First-principles data

Crystal; Space group; Case; Functional; Vacuum work function [eV]
Ca2Ga3Al; Cm; (010) surface, 9.0 Å film; OFR2; 3.7
orthorhombic Al2PdPt2Zr3Mg(110) surface; Amm2; 6.9 Å film; optPBE-vdW; 3.8
orthorhombic VLuO3(001) surface; Pnma; 7.7 Å film; PBEsol; 3.3
HfNb2Ga2; P4/mbm; (100) surface, 14.0 Å film; vdW-DF-C09; 3.7
YNi6Ge6; P6/mmm; (10-11) surface, 3.8 Å film; HSE06; 4.4
tetragonal AgAuMn(100) surface; I4mm; 6.6 Å film; r²SCAN; 4.1
trigonal NiCa2C2(010) surface; P-3m1; 8.9 Å film; HSE06; 3.0
tetragonal AlAuTa(100) surface; P4/nmm; 8.5 Å film; TASK; 3.7
ZrNbRuC; P-6m2; (11-20) surface, 4.7 Å film; PBEsol; 3.7
L10 CdPd(110) surface; -; 6.4 Å film; PBEsol; 4.4
monoclinic BiPdMg4(001) surface; C2/c; 7.9 Å film; r²SCAN; 3.8
Ag2RuSc3; -; film, in (110) orientation,, about 9 Å thick (on the ordered crystal's own axes), with Cu for the outermost Ag; PBEsol; 3.7
Co2Si3; -; film, in (0001) orientation,, about 9 Å thick, with Ge for the outermost Si; r2SCAN-L; 4.8
tetragonal Pt2FeTa(100) surface; I4/mmm; 5.7 Å film; v2-sregTM; 4.9
tetragonal AuCoBaP(100) surface; P4/nmm; 3.8 Å film; PBEsol; 4.1
CaAu2GaGe; P4/nmm; (100) surface, 8.6 Å film; LDA; 4.1
tetragonal InRuSc(110) surface; I4mm; 7.1 Å film; r2SCAN+D3(BJ); 4.2
Cu3GeO4; -; (010) film, about 11 Å thick (on the ordered crystal's own axes), with S for the outermost O; PBEsol; 5.3
tetragonal VCu2S4; P-42m; atomically thin sheet, 1 layer; optB86b-vdW; 6.1
tetragonal Zn4Pt2Sr(100) surface; P4_2/mnm; 11.5 Å film; GAM; 3.9
tetragonal Al4PtRh3(110) surface; P4/mmm; 8.3 Å film; PBEsol; 4.9
Ni8Pt2Fe; -; film, in (100) orientation,, about 12 Å thick (on the ordered crystal's own axes); PBEsol; 5.0
monoclinic Y6Sb5Se(010) surface; C2/m; 12.8 Å film; HSE03; 3.9
trigonal BiSnIn(11-20) surface; P3m1; 8.5 Å film; HSE12s; 4.2